DFT-HSE06 gives α-PbO2-type ZnF2 a computed energy band gap of 6.29 eV. When ZnF2 (P42/mnm) is measured, the band gap is 7.0 eV. DFT-HSE06 predicts that stannite Cu2CdGeSe4 (space group I-42m) has a computed energy band gap of 0.88 eV. In experiments on it, the band gap is 1.2 eV (α, stannite type). DFT-HSE06 gives orthorhombic hafnium zirconium nitride (Hf2ZrN4) (space group #62) a computed energy band gap of 0.60 eV. DFT-HSE06 predicts that monoclinic ordered K0.5Na1.5Al2Te3 (space group #12) has a computed energy band gap of 2.37 eV. DFT-HSE06 gives tetragonal zinc beryllium telluride (ZnBeTe2) (space group #115) a computed energy band gap of 2.46 eV. r2SCAN+rVV10 predicts that HoCu4Al8 (space group I4/mmm) (remark: 4f levels left out) has a computed energy band gap of 0.00 eV. G0W0 with spin-orbit coupling gives orthorhombic ZnAlAsS (space group #31) a computed energy band gap of 2.95 eV. DFT-HSE06 predicts that triclinic potassium tin selenide (K2SnSe3) (space group #2) has a computed energy band gap of 2.67 eV. G0W0 with spin-orbit coupling gives tetragonal ordered Mg0.5Hg0.5SnP2 (space group #82) a computed energy band gap of 1.36 eV. DFT-HSE06 gives Mg2ZnO3 (space group Cmc21) a computed energy band gap of 4.30 eV. r2SCANh predicts that triclinic InTi8Nb8Sb7O48 (space group #1) has a computed energy band gap of 2.96 eV. DFT-HSE06 gives CaZn4O5 (space group P3m1) a computed energy band gap of 1.99 eV.